[r2SCAN+rVV10//rev-vdW-DF2] CH₃CH(CH₃)OH adsorbed on Mo(110) with a precoverage of 1.7 C₆H₆ nm⁻², 1.75 nm² cell (remark: the same calculation in rev-vdW-DF2 missed its lab check on clean surfaces): E_ads (negative if bound) = -0.97 eV
[ωB97M-V//ωB97X-D3(BJ)] product complex of the gas-phase protolysis Ti(N(CH3)2)3Cp + HI → Ti(N(CH3)2)3I + CpH, singlet (remark: not checked against measurements): H − H(separated reactants) at 298 K = -64.5 kJ mol⁻¹
[r2SCAN on HSE06 geometries] rutile TiO2 (space group P42/mnm), Mn on Ti's site, charge 0, spin 3/2, about D2h symmetry, nucleus: Ti with 6 O at 1.93 to 1.99 Å, 2.93 Å from the atom with the most spin, mean of 2 alike (remark: hardly checked against measurements for such a metal; in a test radical the isotropic part was over 25% off the all-electron value): isotropic hyperfine parameter a for ⁴⁷Ti = -2.44 MHz, dipolar hyperfine constant T for ⁴⁷Ti (A∥ = a_iso + 2T) = -0.28 MHz
[binary-encounter-Bethe (BEB) theory on G0W0 levels//ωB97X-D3(BJ)] gaseous Si(GeH3)F3, name: trifluoro(germyl)silane (remark: not checked against measurements): electron-impact ionization rate constant (Maxwellian EEDF, T_e = 2 eV) = 9e-17 m³/s, electron-impact ionization rate constant (Maxwellian EEDF, T_e = 3 eV) = 1e-15 m³/s, electron-impact ionization rate constant (Maxwellian EEDF, T_e = 5 eV) = 8.9e-15 m³/s, electron-impact ionization rate constant (Maxwellian EEDF, T_e = 10 eV) = 5.6e-14 m³/s